First-principles data

[DFT-HSE06] InGaZnO4 (P2/m), Si on Ga's site next to Si on Ga's site, an ordered alloy: pairing energy for Fermi level at the valence band maximum (positive = bound) = 0.09 eV, pairing energy for Fermi level in the middle of the gap (positive = bound) = 0.09 eV, pairing energy for Fermi level at the conduction band minimum (positive = bound) = 0.09 eV, pairing energy for neutral defects (positive = bound) = 0.09 eV
[r²SCAN with HSE06 band edges] Ag2LiPS4 (I-42m), native Li interstitial (Li_i), in the growth limit that most favours this defect (remark: further charges may be stable): formation energy E_f of the defect with charge +1 for a Fermi level at the top of the valence band = 0.21 eV
[r²SCAN with HSE06 band edges] BeMgS2 (I-42d), Li substituting for Mg (Li_Mg): zero-phonon line energy E_ZPL for capture of an electron by the defect with charge 0 = 3.18 eV, relaxation energy E_rel (electron capture, initial charge 0) = 0.69 eV, mean phonon energy E_ph for capture of an electron by the 0 charge state = 46 meV, S (Huang–Rhys, lower bound) for e⁻ capture at q = 0 = 15.1, classical electron capture barrier ΔE_b (initial charge 0) = 2.23 eV, PL peak position for radiative electron capture by the 0 charge state = 2.49 eV
[DFT-HSE06] bixbyite diindium trioxide, Zn–vacancy defect pair (Zn_In–V_In): pairing energy for (Zn_In-V_In)′ formed from Zn_In′ + V_In^× (positive = bound) = 0.50 eV